Within PBEsol (partly with r2SCAN force constants) + T-matrix and Boltzmann transport, a N_C center in diamond (carbon) (net charge +1 per defect, number density 1 x 10^20/cm^3, scattering by free charge carriers excluded) (remark: the same calculation in r2SCAN missed its lab check on dopants that give free carriers) is found to have a relative decrease in lattice thermal conductivity κL at 300 K of 19 % and a 1/κ_defective − 1/κ_pristine at 300 K of 0.099 m K/kW. a wurtzite AlN(0001) film sandwiched between Ta-terminated TaC(111) electrodes under short-circuit conditions (monodomain ferroelectric 8 cation layers thick, rocksalt-structured TaC strained to be commensurate with it, sharp interfaces) was studied in TASK on r2SCAN+rVV10 geometries (remark: not checked against measurements), where its internal electric field along the film normal (positive along the polarization) equals -5.4 MV/cm. Within PBEsol (partly with r2SCAN force constants) + T-matrix, a Hf_Ga center in β-gallium oxide (octahedral Ga site, +1 charge state) (remark: not checked against measurements; the defect's scattering is probably a little low; a weak resonance can come from the cell's size) is found to have a phonon frequency at the scattering resonance of 2.1 THz. An Al atom (in C4H10Al; bonded to 2 C, and to 2 O of the surface) of the adsorbed product of the step O-H* + AlEt3 → O-AlEt2* + C2H6 on amorphous HfO2 with 6.7 OH per nm² (coverage 0.84 per nm²) was studied in r2SCAN+rVV10 (remark: one small patch, and a learned potential made the glass; the product may have lower forms), where its length of the shortest aluminum–carbon bond equals 1.96 Å, its distance from Al to its farthest bonded C neighbor equals 1.99 Å, its shortest Al–O bond length to the surface equals 1.82 Å, its longest Al–O bond length to the surface equals 1.85 Å and its perpendicular height above the outermost heavy atom of the adsorbate-free substrate equals 0.3 Å. Within PBE0-D3(BJ)//ωB97X-D3(BJ), the gas-phase dissociative electron attachment e⁻ + NbOF → NbO⁻ + F (remark: not checked against measurements) is found to have a thermochemical threshold Eth(0 K) of 4.70 eV. the V_O-2H complex in a-InZnO with In:Zn = 1:1 was studied in DD-PBE0 (remark: a learned potential made the glass; not checked against measurements), where its site-to-site variation (standard deviation) of the lowest single-step migration energy, H moving among metals at charge 0 equals 0.17 eV. Within r2SCAN, a free-standing 0.72 nm thick (100) film of NiAl (Pm-3m) (5 atomic layers, both faces Al-terminated, 300 K, current along [010], by projection on atomic spheres) (remark: a slightly lower magnetic state may exist) is found to have a ballistic conductance projected onto layer 1 from the top (Al), normalised to the total of 8.8 %, a ballistic conductance projected onto layer 2 from the top (Ni), normalised to the total of 39.5 % and a ballistic conductance projected onto layer 3 from the top (Al), normalised to the total of 3.5 %. Within r2SCAN+rVV10, the band of the Hf-N stretch of N bonded to two C and Hf (mixed with the rock of CH3 bonded to C; skeletal bend at N bonded to two C and Hf; the higher in wavenumber of 2 such; one mode per cell) at the reacting site before the step O-H* + O-Hf(NEtMe)3* → (O)2Hf(NEtMe)2* + HNEtMe (earlier: Hf(NEtMe)4 binds at O-H and loses NEtMe as HNEtMe) on a-SiO₂ terminated by OH at an areal density of 4.1 nm⁻² (1.5 nm² per periodic cell) (remark: such values missed their lab check in r2SCAN+rVV10; one small patch, and a learned potential made the glass) is found to have a harmonic frequency of 584 1/cm and a vibrational wavenumber in the harmonic approximation with hydrogen exchanged for deuterium of 507 1/cm. An O atom (bonded to 4 In; 3.71 Å from the defect) at interstitial H (charge +1; as a hydroxyl; nearest metals In at 2.4 Å, In at 2.7 Å, In at 2.8 Å, In at 2.9 Å and In at 3.3 Å) in amorphous indium-zinc oxide (2:1 In:Zn) was studied in HSE06 on r2SCAN geometries (remark: such values missed their lab check; a learned potential made the glass), where its ¹⁷O C_Q equals -3.03 MHz. Within r2SCAN, a Zn atom (bonded to 4 O; 3.68 Å from the defect) at an O vacancy (charge 0; the missing O was bonded to 2 Ga and 1 Zn; nearest metals Ga at 1.4 Å, Ga at 1.5 Å, Zn at 2.8 Å, In at 2.9 Å and In at 3.4 Å) in amorphous form of InGaZnO₄ (remark: not checked against measurements; a learned potential made the glass; includes a lasting rearrangement of the glass; with the core hole its sign may differ) is found to have an initial-state Zn 1s core-level binding energy shift relative to the Zn average in the defect-free film of 0.25 eV and a Zn 1s binding energy shift in the initial-state approximation, relative to the same atom without the defect of 0.30 eV. the reaction SiICH3* → CH3* + SiI* on Si-terminated TiSi(210) (axes b < c < a) was studied in rev-vdW-DF2 (remark: this method missed its lab check), where its ETS − EIS, with the adsorbed reactant as initial state equals 1.19 eV. Within PBEsol, t-ZrO₂:Y (P42/nmc) with 6.25% Y on the cation sublattice and 1.56% charge-compensating V_O on the O sublattice (film constrained in plane to the (001) net of the polar phase, biaxially strained by -3%, own lowest-energy orientation, alloy modeled by one Zr₃₀Y₂O₆₃ SQS) (remark: not checked against measurements) is found to have a min(apc, bpc, cpc) of 4.914 Å, an intermediate-length cell edge in the pseudocubic setting of 5.107 Å and a longest cell edge in the pseudocubic setting of 5.205 Å. The reaction [C2H3O2]* + Mo(PhEt)2 → [C2H3O2]Mo(PhEt)* + PhEt (Mo(PhEt)2 = bis(ethylbenzene)molybdenum) at a full inhibitor layer of acetic acid (bound by AcOH → C2H3O2* + ½ H2; 7.4 per nm²) on bare W(110) slab (in-plane cell area 1.48 nm², pressure of the gas 10 Pa) was studied in transition-state theory on rev-vdW-DF2//r2SCAN+rVV10 (remark: not checked against measurements; from a constrained structure, not a true saddle; with estimated vibrations), where its log10(net TOF / s⁻¹) at 150 °C, without competing reactions equals -17.4, its log10(net TOF / s⁻¹) at 250 °C, without competing reactions equals -14.7 and its log10(net TOF / s⁻¹) at 350 °C, without competing reactions equals -12.8. An O atom (bonded to 2 In, 1 Ga and 1 Zn; 3.42 Å from the defect) at an O vacancy holding one H (charge +1; as H on metal; the missing O was bonded to 1 In and 3 Zn; nearest metals In at 2.0 Å, Zn at 2.1 Å, Zn at 2.2 Å, Zn at 2.7 Å and Zn at 3.2 Å) in amorphous In-Ga-Zn-O (In:Ga:Zn = 3:1:1) was studied in LAK on r2SCAN geometries (remark: such values missed their lab check; a learned potential made the glass), where its ¹⁷O C_Q equals 2.51 MHz. Within LAK + Boltzmann transport with a constant relaxation time, rhombohedral Zr₃O (#155) (structure optimized with r2SCAN) (remark: the same calculation in r2SCAN missed its lab check on Hall coefficients for a constant mean free path; so anisotropic that a polycrystal's value can lie far from the mean) is found to have an ordinary Hall coefficient R0 at 295 K in a weak field parallel to a (negative for electron-like carriers) of -11.2 ×10⁻¹⁰ m³/C, an ordinary weak-field Hall coefficient at 295 K with the field along the c axis (negative for electron-like carriers) of -3.54 ×10⁻¹⁰ m³/C and an orientationally averaged weak-field ordinary Hall coefficient at 295 K of -8.66 ×10⁻¹⁰ m³/C. A P_N center in wurtzite gallium nitride (#186) (charge +1, spin 1/2, about C1 symmetry, nucleus: N with 4 Ga at 1.93 to 1.97 Å, 3.2 Å from the atom with the most spin) was studied in r2SCAN on HSE06 geometries (remark: in a test radical the isotropic part was over 25% off the all-electron value), where its ¹⁴N isotropic hyperfine coupling constant equals 6.94 MHz and its ¹⁴N anisotropic hyperfine constant b (A∥ = a + 2b) equals 4.03 MHz.